Calculations on KNa$_{2}$GaH$_{6}$ (Fm$\bar{3}$m) with r²SCAN yield a ΔE$_{f}$ of 0.00 eV per atom. With r²SCAN+D3(BJ)-ATM, we obtain for ordered In$_{0.5}$Ga$_{0.5}$Se$_{0.5}$Te$_{0.5}$ (P3m1) a ΔE$_{f}$ of -0.47 eV per atom. Calculations on BaSr3Mg2Si4O14 (Cm) with PBEsol yield a ΔE$_{f}$ of -3.08 eV per atom. With PBEsol, we obtain for Ti3Au4 (I4/mmm) a ΔE$_{f}$ of -0.48 eV per atom. Calculations on SrPdP (Amm2) with r²SCAN+SOC yield a ΔE$_{f}$ of -1.12 eV per atom. With OFR2, we obtain for Ta$_{2}$NbTe$_{4}$ (Pm) (remark: doubtful: it includes the strain energy of another functional's geometry) a ΔE$_{f}$ of -0.40 eV per atom. Calculations on CdHg6SeTe6 (Imm2) with PET-OMat-S+D3(BJ) (machine-learned potential) yield a ΔE$_{f}$ of -0.14 eV per atom. Calculations on Au$_{12}$Ge (Im$\bar{3}$) with r²SCAN yield a ΔE$_{f}$ of 0.08 eV per atom. Calculations on SrAg2Zn (R3m) with SevenNet-l3i5 (machine-learned potential) yield a ΔE$_{f}$ of -0.22 eV per atom. Calculations on AgAuAs$_{2}$O$_{4}$ (Pm) with rev-vdW-DF2 yield a ΔE$_{f}$ of -0.71 eV per atom. With HSE06, we obtain for Hf6PdGa2 (P-62m) (remark: doubtful: it includes the strain energy of another functional's geometry) a ΔE$_{f}$ of -0.46 eV per atom. Calculations on Ba2YInAg2S2Se4 (C2/m) with optB88-vdW (remark: doubtful: it includes the strain energy of another functional's geometry) yield a ΔE$_{f}$ of -1.36 eV per atom. Calculations on LaCuS$_{2}$ (Pnma) with vdW-DF-C09 (remark: doubtful: it includes the strain energy of another functional's geometry) yield a ΔE$_{f}$ of -1.51 eV per atom. With LDA, we obtain for half-Heusler LiGaSi a ΔE$_{f}$ of -0.22 eV per atom. Calculations on Ba3AlGaGeSi (Cc) with MACE-MPA-0 (machine-learned potential) yield a ΔE$_{f}$ of -0.47 eV per atom. With r²SCAN, we obtain for ordered HfS$_{1.5}$Te$_{0.5}$ (C2/m) (remark: doubtful: it includes the strain energy of another functional's geometry) a ΔE$_{f}$ of -1.61 eV per atom. Calculations on ordered Cd$_{0.8}$Zn$_{0.2}$S (I$\bar{4}$) with PET-OMat-S (machine-learned potential) yield a ΔE$_{f}$ of -0.68 eV per atom. With MS-PBEl, we obtain for ordered Mg$_{0.5}$Zn$_{0.5}$Te (I$\bar{4}$2d) (remark: doubtful: it includes the strain energy of another functional's geometry) a ΔE$_{f}$ of -0.68 eV per atom. With PET-OMAD-S (machine-learned potential), we obtain for Ba$_{2}$SrY$_{3}$Ag$_{3}$In$_{3}$ (Imm2) a ΔE$_{f}$ of -0.24 eV per atom. Calculations on ScSb3Se4TeS (Pm) with rev-vdW-DF2 yield a ΔE$_{f}$ of -0.61 eV per atom. With HSE06, we obtain for Cs$_{2}$CeIBr$_{5}$ (Cm) a ΔE$_{f}$ of -1.93 eV per atom. Calculations on ordered Ta$_{0.25}$Nb$_{0.75}$B (Pm$\bar{3}$m) with LAK (remark: doubtful: it includes the strain energy of another functional's geometry) yield a ΔE$_{f}$ of -0.65 eV per atom. Calculations on HfIrGa$_{5}$ (P4/mmm) with rVV10 (remark: doubtful: it includes the strain energy of another functional's geometry) yield a ΔE$_{f}$ of -0.31 eV per atom. Calculations on a sheet of Zr2TaSnSe8 (Pm) (1 layer) with r²SCAN+D3(BJ)-ATM yield a ΔE$_{f}$ of -1.03 eV per atom. With r²SCAN+rVV10+SOC, we obtain for Au$_{2}$ZnAl$_{2}$ (Pmmn) (remark: doubtful: it includes the strain energy of another functional's geometry) a ΔE$_{f}$ of -0.38 eV per atom. With SOGGA, we obtain for Ti$_{3}$Ta (Imm2) (remark: doubtful: it includes the strain energy of another functional's geometry) a ΔE$_{f}$ of 0.08 eV per atom. Calculations on Au$_{5}$Zn$_{4}$Al (P4/mmm) with PET-MAD-S 1.6 (machine-learned potential) (remark: doubtful: it relaxed to a cell whose proportions differ from the given one's by over 8%) yield a ΔE$_{f}$ of -0.22 eV per atom. With r²SCAN, we obtain for CrMo$_{2}$CN$_{2}$ (P$\bar{6}$m2) a ΔE$_{f}$ of -0.37 eV per atom. With SG4, we obtain for Au$_{6}$Ag$_{5}$Cu (Immm) (remark: doubtful: it includes the strain energy of another functional's geometry) a ΔE$_{f}$ of -0.04 eV per atom. Calculations on Zr$_{3}$Ti$_{3}$CoSe$_{2}$ (P$\bar{6}$2m) with LAK (remark: doubtful: it includes the strain energy of another functional's geometry) yield a ΔE$_{f}$ of -0.64 eV per atom. With optB88-vdW, we obtain for AuCuIn2Te4 (I-4) a ΔE$_{f}$ of -0.28 eV per atom. Calculations on Si$_{4}$C$_{3}$Sn (R3m) with SOGGA (remark: doubtful: it includes the strain energy of another functional's geometry) yield a ΔE$_{f}$ of 0.33 eV per atom.